DFT results

formula & space group & case & functional & result \\
\hline
tetragonal CrBr$_2$ (chromium(II) bromide) & No. 136 & - & TM & maximum atom-resolved spin moment 3.745 Bohr magnetons \\
Ba2MgBi2 & Cmc21 & (100) surface, 5.0 Å film & HSE06 & electron affinity χ 1.62 eV \\
TaRu2In & Fm-3m & (110) surface, 6.7 Å film & r2SCAN & vacuum work function 4.43 eV \\
tetragonal scheelite bismuth vanadate & No. 88 & - & sX-LDA & calculated largest eigenvalue gap in the neighborhood of the Fermi level 3.236 eV; calculated energy separation between the highest filled and lowest empty states 3.236 eV \\